DFT results

Cs2TaOBr5 (space group I4mm) was studied in r2SCAN, where its hole mass (harmonic mean over directions) equals 1.316 m_e and its highest zone-centre vibration of the computed cell equals 936.8 cm⁻¹. Within rVV10, As4SO3 (space group P1) (remark: doubtful: the gap is so narrow that the bands may be inverted) is found to have a hole mass (harmonic mean over directions) of 0.669 m_e. Within SOGGA, Be4HgSSe4 (space group R3m) is found to have a hole mass (harmonic mean over directions) of 0.414 m_e. Within LDA+U, AlSr2AsO6 (space group Fm-3m) (remark: doubtful) is found to have a hole mass (harmonic mean over directions) of 0.917 m_e. Within r2SCAN, the strontium lutetium silver selenide SrLuAgSe3 (space group Cmcm) is found to have a hole mass (harmonic mean over directions) of 0.452 m_e, a shear modulus (Hill average) of 18.51 GPa, a Young's modulus (Hill average) of 49.53 GPa, a Poisson's ratio (Hill average) of 0.338 and a longitudinal speed of sound in a polycrystal of 3.362 km/s. the barium lithium gold oxide Ba2LiAuO4 (space group P4/mmm) was studied in SCAN+rVV10, where its hole mass (harmonic mean over directions) equals 1.255 m_e. the hafnium zirconium platinum sulfide HfZrPtS6 (space group Cm) was studied in TASK, where its hole mass (harmonic mean over directions) equals 0.794 m_e. Within MGGAC, the sodium thorium gold selenide Na2ThAu2Se4 (space group C2/m) is found to have a hole mass (harmonic mean over directions) of 0.430 m_e. MgHfGeO5 (space group Cmc21) was studied in PBEsol (remark: doubtful), where its hole mass (harmonic mean over directions) equals 2.708 m_e. Within r2SCAN, the barium strontium tungsten oxide BaSrW2O8 (space group I-4) is found to have a hole mass (harmonic mean over directions) of 2.742 m_e, a highest zone-centre vibration of the computed cell of 938.6 cm⁻¹ and an energy of mixing from BaWO4 and SrWO4 in the I41/a structure of 10.12 meV/atom. RbLiSe (space group P-6m2) was studied in WC (remark: doubtful), where its hole mass (harmonic mean over directions) equals 0.993 m_e. Within PBEsol, Ga2ZnSTe2Se (space group P1) is found to have a hole mass (harmonic mean over directions) of 0.217 m_e, a shear modulus (Hill average) of 23.19 GPa, a Young's modulus (Hill average) of 58.20 GPa, a highest zone-centre vibration of the computed cell of 312.9 cm⁻¹, an energy of mixing from ZnGa2SSe3 and ZnGa2STe3 in the P1 structure of 12.90 meV/atom and a Poisson's ratio (Hill average) of 0.255. rubidium aluminate (space group I-42d) was studied in r2SCAN, where its hole mass (harmonic mean over directions) equals 1.825 m_e. the barium scandium gold oxide Ba2ScAuO6 (space group Fm-3m) was studied in LDA, where its hole mass (harmonic mean over directions) equals 2.796 m_e. the scandium gallium nitride ScGa2N3 (space group Imm2) was studied in PBEsol (remark: doubtful), where its hole mass (harmonic mean over directions) equals 1.967 m_e. Within PBEsol, the sodium lithium beryllium sulfide NaLi3Be2S4 (space group Cm) is found to have a hole mass (harmonic mean over directions) of 0.937 m_e, a shear modulus (Hill average) of 11.12 GPa, a Young's modulus (Hill average) of 30.81 GPa, a highest zone-centre vibration of the computed cell of 599.1 cm⁻¹, an energy of mixing from Na2BeS2 and Li2BeS2 in the Ibam structure of 16.99 meV/atom and a Poisson's ratio (Hill average) of 0.386.